Boltzmann equation in r2SCAN run on chalcopyrite MgSnAs2 (space group No. 122) finished: coherence fraction κC/(κP + κC) at 300 K from r2SCAN BTE calculations = 0.86 %, lattice thermal conductivity anisotropy κ_max/κ_min at 300 K (r2SCAN) = 1.06, smallest principal value of the lattice thermal conductivity tensor at 300 K calculated with the r²SCAN functional = 13.71 W/m-K, mean phonon Γ/ω (r2SCAN, 300 K) = 0.7 %, direction-averaged lattice contribution to the thermal conductivity at 300 K from Boltzmann transport theory at the r2SCAN level = 13.96 W/m-K
Boltzmann equation in r2SCAN run on wurtzite GaN (space group P63mc) finished: coherence fraction κC/(κP + κC) at 300 K from r2SCAN BTE calculations = 0.00 %, highest-to-lowest directional ratio of lattice thermal conductivity κl at 300 K obtained by solving the BTE with r2SCAN force constants = 1.01, r2SCAN BTE phonon thermal conductivity κph in the direction of poorest heat conduction at 300 K = 229.96 W/m-K, ⟨Γ/ω⟩ (phonon BTE, r2SCAN, 300 K) = 0.20 %, isotropic average of the lattice thermal conductivity at 300 K at the r2SCAN level = 230.54 W/m-K; vs experimental value: thermal conductivity = 2.3 W/(cm K) (wurtzite)
Boltzmann equation in r2SCAN run on SrAl2O4 (space group No. 14) finished: coherence fraction κC/(κP + κC) at 300 K from r2SCAN BTE calculations = 26.66 %, ⟨Γ/ω⟩ (phonon BTE, r2SCAN, 300 K) = 1.96 %
Boltzmann equation in r2SCAN+rVV10 run on AlSe (space group No. 194) finished: coherence fraction κC/(κP + κC) at 300 K from r2SCAN BTE calculations = 0.14 %, highest-to-lowest directional ratio of lattice thermal conductivity κl at 300 K obtained by solving the BTE with r2SCAN force constants = 17.63, r2SCAN BTE phonon thermal conductivity κph in the direction of poorest heat conduction at 300 K = 2.00 W/m-K, ⟨Γ/ω⟩ (phonon BTE, r2SCAN, 300 K) = 0.63 %, direction-averaged lattice contribution to the thermal conductivity at 300 K from Boltzmann transport theory at the r2SCAN level = 24.14 W/m-K
Boltzmann equation in r2SCAN+rVV10 run on YSc3S6 (space group No. 11) finished: coherence fraction κC/(κP + κC) at 300 K from r2SCAN BTE calculations = 9.55 %, highest-to-lowest directional ratio of lattice thermal conductivity κl at 300 K obtained by solving the BTE with r2SCAN force constants = 2.41, r2SCAN BTE phonon thermal conductivity κph in the direction of poorest heat conduction at 300 K = 2.28 W/m-K, ⟨Γ/ω⟩ (phonon BTE, r2SCAN, 300 K) = 1.39 %, direction-averaged lattice contribution to the thermal conductivity at 300 K from Boltzmann transport theory at the r2SCAN level = 3.76 W/m-K
Boltzmann equation in r2SCAN+rVV10 run on CuHg2GaS4 (space group No. 82) finished: coherence fraction κC/(κP + κC) at 300 K from r2SCAN BTE calculations = 11.91 %, highest-to-lowest directional ratio of lattice thermal conductivity κl at 300 K obtained by solving the BTE with r2SCAN force constants = 1.21, r2SCAN BTE phonon thermal conductivity κph in the direction of poorest heat conduction at 300 K = 0.75 W/m-K, ⟨Γ/ω⟩ (phonon BTE, r2SCAN, 300 K) = 3.62 %, direction-averaged lattice contribution to the thermal conductivity at 300 K from Boltzmann transport theory at the r2SCAN level = 0.86 W/m-K
Boltzmann equation in r2SCAN run on Ba3Nb2O7 (space group No. 139) finished: coherence fraction κC/(κP + κC) at 300 K from r2SCAN BTE calculations = 3.95 %, mean phonon Γ/ω (r2SCAN, 300 K) = 1.7 %
Boltzmann equation in r2SCAN run on Li2ZnSiTe4 (space group No. 121) finished: coherence fraction κC/(κP + κC) at 300 K from r2SCAN BTE calculations = 1.22 %, highest-to-lowest directional ratio of lattice thermal conductivity κl at 300 K obtained by solving the BTE with r2SCAN force constants = 2.13, r2SCAN BTE phonon thermal conductivity κph in the direction of poorest heat conduction at 300 K = 3.26 W/m-K, ⟨Γ/ω⟩ (phonon BTE, r2SCAN, 300 K) = 1.07 %, isotropic average of the lattice thermal conductivity at 300 K at the r2SCAN level = 5.71 W/m-K
Boltzmann equation in r2SCAN run on MgBe2Se3 (space group No. 9) finished: coherence fraction κC/(κP + κC) at 300 K from r2SCAN BTE calculations = 0.98 %, lattice thermal conductivity anisotropy κ_max/κ_min at 300 K (r2SCAN) = 1.06, smallest principal value of the lattice thermal conductivity tensor at 300 K calculated with the r²SCAN functional = 18.99 W/m-K, mean phonon Γ/ω (r2SCAN, 300 K) = 0.6 %, direction-averaged lattice contribution to the thermal conductivity at 300 K from Boltzmann transport theory at the r2SCAN level = 19.42 W/m-K
Boltzmann equation in r2SCAN+rVV10 run on chalcopyrite CdSiAs2 finished: coherence fraction κC/(κP + κC) at 300 K from r2SCAN BTE calculations = 1.54 %, highest-to-lowest directional ratio of lattice thermal conductivity κl at 300 K obtained by solving the BTE with r2SCAN force constants = 1.12, r2SCAN BTE phonon thermal conductivity κph in the direction of poorest heat conduction at 300 K = 6.88 W/m-K, ⟨Γ/ω⟩ (phonon BTE, r2SCAN, 300 K) = 1.02 %, average lattice thermal conductivity at 300 K (r2SCAN+rVV10) = 7.42 W/m-K
Boltzmann equation in r2SCAN run on monoclinic double perovskite Sr2ScNbO6 finished: coherence fraction κC/(κP + κC) at 300 K from r2SCAN BTE calculations = 21.08 %, highest-to-lowest directional ratio of lattice thermal conductivity κl at 300 K obtained by solving the BTE with r2SCAN force constants = 1.07, smallest principal value of the lattice thermal conductivity tensor at 300 K calculated with the r²SCAN functional = 3.08 W/m-K, ⟨Γ/ω⟩ (phonon BTE, r2SCAN, 300 K) = 3.21 %, direction-averaged lattice contribution to the thermal conductivity at 300 K from Boltzmann transport theory at the r2SCAN level = 3.20 W/m-K
Boltzmann equation in r2SCAN run on Ba2InTaO6 (space group No. 225) finished: coherence fraction κC/(κP + κC) at 300 K from r2SCAN BTE calculations = 5.70 %, highest-to-lowest directional ratio of lattice thermal conductivity κl at 300 K obtained by solving the BTE with r2SCAN force constants = 1.00, r2SCAN BTE phonon thermal conductivity κph in the direction of poorest heat conduction at 300 K = 6.63 W/m-K, ⟨Γ/ω⟩ (phonon BTE, r2SCAN, 300 K) = 2.09 %, isotropic average of the lattice thermal conductivity at 300 K at the r2SCAN level = 6.63 W/m-K
Boltzmann equation in r2SCAN run on Zn2Ge3O8 (space group No. 212) finished: coherence fraction κC/(κP + κC) at 300 K from r2SCAN BTE calculations = 4.65 %, highest-to-lowest directional ratio of lattice thermal conductivity κl at 300 K obtained by solving the BTE with r2SCAN force constants = 1.00, r2SCAN BTE phonon thermal conductivity κph in the direction of poorest heat conduction at 300 K = 10.97 W/m-K, ⟨Γ/ω⟩ (phonon BTE, r2SCAN, 300 K) = 1.44 %, isotropic average of the lattice thermal conductivity at 300 K at the r2SCAN level = 11.0 W/m-K
Boltzmann equation in r2SCAN run on CdAl4O7 (space group No. 15) finished: coherence fraction κC/(κP + κC) at 300 K from r2SCAN BTE calculations = 6.98 %, highest-to-lowest directional ratio of lattice thermal conductivity κl at 300 K obtained by solving the BTE with r2SCAN force constants = 1.40, r2SCAN BTE phonon thermal conductivity κph in the direction of poorest heat conduction at 300 K = 7.43 W/m-K, mean phonon Γ/ω (r2SCAN, 300 K) = 1.2 %, isotropic average of the lattice thermal conductivity at 300 K at the r2SCAN level = 8.43 W/m-K
Boltzmann equation in r2SCAN run on sphalerite (ZnS) finished: coherence fraction κC/(κP + κC) at 300 K from r2SCAN BTE calculations = 1.00 %, highest-to-lowest directional ratio of lattice thermal conductivity κl at 300 K obtained by solving the BTE with r2SCAN force constants = 1.00, r2SCAN BTE phonon thermal conductivity κph in the direction of poorest heat conduction at 300 K = 36.18 W/m-K, ⟨Γ/ω⟩ (phonon BTE, r2SCAN, 300 K) = 1.80 %, direction-averaged lattice contribution to the thermal conductivity at 300 K from Boltzmann transport theory at the r2SCAN level = 36.18 W/m-K, mean phonon thermal conductivity κph at 300 K and 20 nm grain size calculated with the r2SCAN functional = 4.83 W/m-K; vs experimental value: thermal conductivity = 26.6 W/(m K) (cubic, single crystal, 298 K)
Boltzmann equation in r2SCAN run on ilmenite NaBiO3 finished: coherence fraction κC/(κP + κC) at 300 K from r2SCAN BTE calculations = 3.95 %, highest-to-lowest directional ratio of lattice thermal conductivity κl at 300 K obtained by solving the BTE with r2SCAN force constants = 2.70, r2SCAN BTE phonon thermal conductivity κph in the direction of poorest heat conduction at 300 K = 2.41 W/m-K, ⟨Γ/ω⟩ (phonon BTE, r2SCAN, 300 K) = 2.13 %, isotropic average of the lattice thermal conductivity at 300 K at the r2SCAN level = 5.13 W/m-K
Boltzmann equation in r2SCAN run on PtSe (space group P42/mmc) finished: coherence fraction κC/(κP + κC) at 300 K from r2SCAN BTE calculations = 0.20 %, highest-to-lowest directional ratio of lattice thermal conductivity κl at 300 K obtained by solving the BTE with r2SCAN force constants = 1.15, r2SCAN BTE phonon thermal conductivity κph in the direction of poorest heat conduction at 300 K = 34.49 W/m-K, ⟨Γ/ω⟩ (phonon BTE, r2SCAN, 300 K) = 0.34 %, isotropic average of the lattice thermal conductivity at 300 K at the r2SCAN level = 37.9 W/m-K
Boltzmann equation in r2SCAN run on MgC2O4 (space group No. 14) finished: coherence fraction κC/(κP + κC) at 300 K from r2SCAN BTE calculations = 5.04 %, highest-to-lowest directional ratio of lattice thermal conductivity κl at 300 K obtained by solving the BTE with r2SCAN force constants = 2.29, r2SCAN BTE phonon thermal conductivity κph in the direction of poorest heat conduction at 300 K = 4.81 W/m-K, ⟨Γ/ω⟩ (phonon BTE, r2SCAN, 300 K) = 1.76 %, isotropic average of the lattice thermal conductivity at 300 K at the r2SCAN level = 7.04 W/m-K
Boltzmann equation in r2SCAN+rVV10 run on AgCuGa2Te2S2 (space group No. 5) finished: coherence fraction κC/(κP + κC) at 300 K from r2SCAN BTE calculations = 8.90 %, lattice thermal conductivity anisotropy κ_max/κ_min at 300 K (dispersion-corrected r2SCAN) = 1.64, lattice thermal conductivity along the least conductive direction at 300 K (dispersion-corrected r2SCAN) = 0.96 W/m-K, r2SCAN+vdW average phonon linewidth-to-frequency ratio at 300 K = 3.8 %, direction-averaged lattice contribution to the thermal conductivity at 300 K from Boltzmann transport theory at the r2SCAN level = 1.23 W/m-K
Boltzmann equation in r2SCAN run on chalcopyrite MgGeAs2 finished: coherence fraction κC/(κP + κC) at 300 K from r2SCAN BTE calculations = 0.97 %, highest-to-lowest directional ratio of lattice thermal conductivity κl at 300 K obtained by solving the BTE with r2SCAN force constants = 1.12, r2SCAN BTE phonon thermal conductivity κph in the direction of poorest heat conduction at 300 K = 15.24 W/m-K, mean phonon Γ/ω (r2SCAN, 300 K) = 0.6 %, isotropic average of the lattice thermal conductivity at 300 K at the r2SCAN level = 15.85 W/m-K
Boltzmann equation in r2SCAN run on SmBS3 (space group No. 33) finished: coherence fraction κC/(κP + κC) at 300 K from r2SCAN BTE calculations = 11.00 %, highest-to-lowest directional ratio of lattice thermal conductivity κl at 300 K obtained by solving the BTE with r2SCAN force constants = 1.57, r2SCAN BTE phonon thermal conductivity κph in the direction of poorest heat conduction at 300 K = 1.33 W/m-K, ⟨Γ/ω⟩ (phonon BTE, r2SCAN, 300 K) = 2.80 %, isotropic average of the lattice thermal conductivity at 300 K at the r2SCAN level = 1.7 W/m-K
Boltzmann equation in r2SCAN run on tetragonal BaWO4 finished: coherence fraction κC/(κP + κC) at 300 K from r2SCAN BTE calculations = 8.52 %, highest-to-lowest directional ratio of lattice thermal conductivity κl at 300 K obtained by solving the BTE with r2SCAN force constants = 1.19, smallest principal value of the lattice thermal conductivity tensor at 300 K calculated with the r²SCAN functional = 2.23 W/m-K, ⟨Γ/ω⟩ (phonon BTE, r2SCAN, 300 K) = 2.42 %, direction-averaged lattice contribution to the thermal conductivity at 300 K from Boltzmann transport theory at the r2SCAN level = 2.50 W/m-K; vs experimental value: thermal conductivity = 3 W/(m K) (single crystal, 298 K)
Boltzmann equation in r2SCAN run on ZnAl2O4 spinel finished: coherence fraction κC/(κP + κC) at 300 K from r2SCAN BTE calculations = 3.32 %, highest-to-lowest directional ratio of lattice thermal conductivity κl at 300 K obtained by solving the BTE with r2SCAN force constants = 1.00, smallest principal value of the lattice thermal conductivity tensor at 300 K calculated with the r²SCAN functional = 29.2 W/m-K, ⟨Γ/ω⟩ (phonon BTE, r2SCAN, 300 K) = 0.80 %, direction-averaged lattice contribution to the thermal conductivity at 300 K from Boltzmann transport theory at the r2SCAN level = 29.18 W/m-K; vs experimental value: thermal conductivity = 27.3 W/(m K) (ceramic, 97.0% dense, xenon flash)
Boltzmann equation in r2SCAN run on phenakite-type Li2SeO4 finished: coherence fraction κC/(κP + κC) at 300 K from r2SCAN BTE calculations = 12.94 %, highest-to-lowest directional ratio of lattice thermal conductivity κl at 300 K obtained by solving the BTE with r2SCAN force constants = 1.60, smallest principal value of the lattice thermal conductivity tensor at 300 K calculated with the r²SCAN functional = 3.51 W/m-K, ⟨Γ/ω⟩ (phonon BTE, r2SCAN, 300 K) = 2.14 %, direction-averaged lattice contribution to the thermal conductivity at 300 K from Boltzmann transport theory at the r2SCAN level = 4.21 W/m-K